| formula | symmetry | system | theory | remark | ΔE_sub [eV] |
|---|---|---|---|---|---|
| HfPd6Al | P4/mmm | Ta_Hf, substitution level 1/4 | PET-MAD-S 1.6 (machine-learned potential) | - | 1.41 |
| W3VS7Se | P3m1 | Te substituting for Se, 1 in 4 | r²SCAN | doubtful: it includes the strain energy of another functional's geometry | 1.07 |
| Zr2NbMo3N6 | P312 | Sn_Zr (site 1 of 2), substitution level 1/6 | TPSS | doubtful: it includes the strain energy of another functional's geometry | 5.75 |
| MnPd6In | P4/mmm | Pb substituting for In, 1 in 4 | SevenNet-l3i5 (machine-learned potential) | - | 0.82 |
| Zr4PtGa | I422 | Hf_Zr, substitution level 1/16 | PBEsol | - | 0.08 |
| zinc-blende SiGe | F-43m | Rh_Si, substitution level 1/16 | r²SCAN | - | 0.93 |
| Ba2Cd2As3 | C2/m | Zn_Cd (site 2 of 2), substitution level 1/12 | r²SCAN+SOC | - | 0.09 |
| MgCu2SiSe4 | Pmn2_1 | Pt_Si, substitution level 1/4 | HSE06 | - | 2.67 |
| InGaPSb | I2_12_12_1 | S_P, substitution level 1/8 | r²SCAN+D3(BJ) | doubtful | 0.13 |
| MgCu2SiS4 | Pmn2_1 | B_Si, substitution level 1/4 | r²SCAN | - | 1.36 |
| BaAg2SiSTe3 | Cm | Ga_Si, substitution level 1/4 | PBEsol | - | -0.12 |
| Sc2In3GaN6 | P3m1 | Mg_In (site 1 of 3), substitution level 1/9 | PBEsol | doubtful | -1.14 |
| melilite-type Sr2CoGe2O7 | - | Cu_Co, substitution level 1/4 | r²SCAN | - | 1.38 |
| PdCuTe4 | P2/m | Se substituting for Te (next to 1 Cu and 2 Pd), 1 in 32 | r²SCAN+SOC | doubtful: it includes the strain energy of another functional's geometry | 0.05 |
| Rh2Ni2AsP | P4mm | Pt_Rh (next to 1 P), substitution level 1/8 | PBEsol | - | 0.83 |
| TaIrZn2 | F-43m | Al_Zn (next to 4 Ir and 4 Zn), substitution level 1/16 | HSE06 | doubtful: it includes the strain energy of another functional's geometry | -0.59 |
| ZrIrP | P31m | Fe_Ir, substitution level 1/9 | r²SCAN+rVV10 | doubtful: it includes the strain energy of another functional's geometry | 0.37 |
| VRuGa | I4mm | W substituting for V, 1 in 9 | MACE-MPA-0 (machine-learned potential) | - | 0.91 |
| Zr2TaSe6 | P-1 | As_Se (next to 2 Ta and 1 Zr), substitution level 1/24 | r²SCAN | doubtful: it includes the strain energy of another functional's geometry | 1.18 |
| FeSi-type ruthenium monosilicide | - | Cl_Si, substitution level 1/16 | PET-OMAD-S+D3(BJ) (machine-learned potential) | - | 3.77 |
| WPO5 | C2/c | S_P, substitution level 1/4 | r²SCAN+SOC | - | 5.32 |
| delta′-dititanium nitride | - | Sr_Ti, substitution level 1/20 | SevenNet-0 (machine-learned potential) | - | 3.57 |
| In2TeSe | P-6m2 | Ga substituting for In (next to 1 In and 3 Te), 1 in 16 | LDA | doubtful: it includes the strain energy of another functional's geometry | -0.04 |
| Pt3In7 | Im-3m | Bi_In (4-fold site), substitution level 1/28 | PBEsol | - | 0.76 |